{"compound": "interstitial chlorine in amorphous indium gallium oxide (In:Ga = 1:5)", "system": "at a site where it is a chloride anion at net charge -1, Cl bound to neighboring In at 2.58 Å and Ga at 2.65 Å, electron chemical potential at the CBM, μ_Cl = ½μ(Cl2)", "method": "DFT-HSE06", "remark": "a learned potential made the glass; not checked against measurements; one site in one model", "energy required to form the defect in charge state -1 [eV]": -0.54}
{"compound": "gaseous PtH(CH3O)(CH3)2(CO)2", "method": "ωB97X-D3(BJ)", "total dipole moment [D]": 2.98}
{"compound": "reaction of 1,3-cyclohexadiene (chd*) to cyclo[CH2CHCHCHCHCH]* + H* on CO-covered Rh(111) with 7.9 CO per nm²", "system": "1.01 nm² cell, chd: 1,3-cyclohexadiene", "method": "harmonic transition-state theory on r2SCAN+rVV10//rev-vdW-DF2", "remark": "the same calculation in rev-vdW-DF2 missed its lab check on clean surfaces' barriers; the slab's lower magnetic state isn't used", "log10 of the rate constant of the forward reaction in s⁻¹ at 200 °C": 10.6, "log10 of the rate constant of the forward reaction in s⁻¹ at 300 °C": 10.9, "log10 of the rate constant of the forward reaction in s⁻¹ at 400 °C": 11.2, "log10 of the reverse rate constant in s⁻¹ at 300 °C, per site at unit coverages": 7.0}
{"compound": "C", "space_group": "Fd-3m", "system": "Na on C's site, net spin 0 μB at charge +1 and 1 μB at charge 0, in a metastable form at charge 0", "method": "DD-r2SCAN", "remark": "the spin is unsure; may be a broken-symmetry spin state; such values missed their lab check", "Franck–Condon relaxation energy in charge state +1 after a vertical transition from charge state 0 [eV]": 0.28, "Huang–Rhys S of the final charge state +1 after a vertical transition at the geometry of charge state 0": 8.6, "effective vibrational energy ħΩ of the charge +1 state along the +1/0 configuration coordinate [meV]": 33, "Franck–Condon relaxation energy in charge state 0 after a vertical transition from charge state +1 [eV]": 0.19, "Huang–Rhys S of the final charge state 0 after a vertical transition at the geometry of charge state +1": 5.9, "effective vibrational energy ħΩ of the charge 0 state along the +1/0 configuration coordinate [meV]": 32}
{"compound": "Mg3CdTe4", "space_group": "P-43m", "system": "As on Cd's site, an ordered alloy", "method": "r2SCAN+rVV10", "remark": "this charge state isn't settled", "Q_Bader(As), q = +2 [e]": 0.23}
{"compound": "the seventh transition state in the aqueous cleavage of the Si-N bond of Si(NH2)3-N(SiH3)2 (a cluster model of silicon nitride) by water (helped by H3PO4)", "system": "3 further explicit waters, etchant at 1 mol/L, associative path; at this point: Si-N breaks", "method": "B3LYP-D4/C-PCM", "silicon–nitrogen separation along the bond to the leaving group [Å]": 2.698, "magnitude of the imaginary wavenumber [cm-1]": 67}
{"compound": "I/Au(100) with 11.9 I atoms nm⁻² adsorbed on the originally clean surface", "system": "surface unit cell of 1.34 nm²", "method": "r2SCAN+rVV10", "remark": "a lower structure may exist; a rebuilt layer, which a real surface needn't reach", "back bonds broken per computational cell": 31}
{"compound": "freestanding (100)-oriented antipolar Pbca Hf0.5Zr0.5O2 thin film with a thickness of 6 cation layers", "system": "uncapped, strained +1.5% along both in-plane axes, Hf and Zr each occupying every other cation plane, face indexed on a 10.0 × 5.2 × 5.1 Å lattice", "method": "r2SCAN+rVV10", "remark": "not checked against measurements; it may have no barrier to the lower form; only metastable", "surface stress f along the 5.14 Å cell axis (f > 0 for tension) [N/m]": -2.80, "diagonal component of the surface stress tensor perpendicular to the 5.14 Å lattice vector (tension taken as positive) [N/m]": 0.05, "magnitude of the surface stress fxy (x along the 5.14 Å cell edge) [N/m]": 0.00}
{"compound": "interstitial O near the SiO2/Si(111) interface", "system": "0.7 Å on the Si side of interface 1, coordinated by 2 Si at charge 0 and by 2 Si at charge -2", "method": "HISS", "remark": "one site in one model; its rebonding leaves an atom further out short of a bond; the same calculation in HSE06 missed its lab check", "effective Hubbard correlation energy U of the defect at charge -1 [eV]": -2.31}
{"compound": "antiparallel bilayer of CdI2-type ZnBr2 on ZrSe2 in AbC CbA stacking", "system": "anion positions in capital letters, lowest plane first, strained to remove the lattice mismatch", "method": "DFT (LDA)", "remark": "not checked against measurements; rough, as the gap is nearly or fully closed", "energy referenced to the AbC AcB stacking order [meV per unit cell]": 60.35, "van der Waals gap (distance between facing atomic planes) [Å]": 3.628, "potential step ΔV (upper minus lower vacuum) [mV]": 166.9}
{"compound": "bismuth in place of an tantalum atom in amorphous Ta75Si25", "system": "site-averaged", "method": "PBEsol on r2SCAN geometries", "remark": "not checked against measurements; a learned potential made the glass; only 1 site gave a value; sites were chosen for an easy hop of the host's atom", "Em (hop into adjacent Ta vacancy) [eV]": 0.15, "activation energy of the vacancy hop relative to that of Ta itself (difference in barriers minus vacancy binding) [eV]": -0.95}
{"compound": "amorphous indium gallium zinc oxide with an atomic ratio of In:Ga:Zn = 2:3:1", "system": "Zn atom (bonded to 4 O at 1.92 to 2.08 Å), defect-free, melt-quenched sample 8", "method": "r2SCAN with semicore states", "remark": "such values missed their lab check; a learned potential made the glass", "⁶⁷Zn C_Q [MHz]": 14.2}
{"compound": "Si3H8 adsorbed on a MnP-type RhSi(011) slab (axes b < a < c), Si-terminated and precovered with 12.6 Si per nm²", "system": "1.58 nm² surface supercell", "method": "rev-vdW-DF2", "remark": "this method missed its lab check on clean surfaces; the search may have missed a lower arrangement of the layer", "chemisorption or physisorption energy (negative if bound) [eV]": -0.58}
{"compound": "amorphous In-Zn oxide (In:Zn = 2:1)", "system": "O atom (bonded to 2 In and 1 Zn; 3.74 Å from the defect) at an O vacancy (charge +2; the missing O was bonded to 1 In and 3 Zn; nearest metals Zn at 1.8 Å, Zn at 2.0 Å, In at 2.7 Å, Zn at 2.7 Å and In at 3.3 Å)", "method": "HSE06 on r2SCAN geometries", "remark": "such values missed their lab check; a learned potential made the glass; the sign means little, as η is near 1", "electric quadrupole coupling constant C_Q of the O-17 nucleus [MHz]": -4.87}
{"compound": "first intermediate in the aqueous oxidation of the Si-Ge bond of Si(OH)-Ge at a corner of a ten-atom cage cut from silicon and capped with H, as on a (111) face, with Si elsewhere (a cluster model of SiGe) by H2O2", "system": "3 further explicit waters, etchant at 1 mol/L, multistep oxidation; at this point: adduct", "method": "ωB97M-V/SMD//B3LYP-D4", "Wiberg bond index of the Si–Ge bond to the leaving group": 0.69, "net atomic charge of the silicon centre from intrinsic atomic orbitals [e]": 0.77, "IAO atomic charge on the departing Ge atom [e]": -0.14}
{"compound": "O-vacancy–2H complex near the interface of an amorphous SiO2 overlayer on monolayer MoS2", "system": "1.8 Å from interface 1 on the amorphous SiO2 side", "method": "TASK", "remark": "one site in one model; one charge is only metastable; the passivant doesn't stay bonded at the defect; the same calculation in HSE06 missed its lab check", "+2/0 transition energy above the valence-band top of single-layer MoS2 [eV]": -1.90}